We ran r²SCAN+rVV10 on the reaction In-O + H2O → In-OH + H-O of one molecule with one In-O bond in amorphous InGaZnO4 (at one 2.13 Å bond picked for a low transition state, with the attacked In bonded to 5 O, and the leaving O to 1 Ga and 2 In at angles of 94° and 120° to the bond, at the transition state) (remark: a learned potential made the glass; the attacked bond doesn't fully break) and found that its Bader charge of the attacked In is 1.93 e, its Bader charge of the leaving O is -1.32 e, its Bader charge of the molecule's O is -1.32 e and its Bader charge of the transferred H is 0.63 e. We ran r²SCAN+rVV10 on the reaction In-O + HF → In-F + H-O of one molecule with one In-O bond in In2O3 glass (at one 2.24 Å bond picked for a low transition state, with the attacked In bonded to 5 O, and the leaving O to 4 In at angles of 97°, 101° and 135° to the bond, before the molecule comes) (remark: a learned potential made the glass) and found that its Bader charge of the attacked In is 1.89 e and its Bader charge of the leaving O is -1.28 e.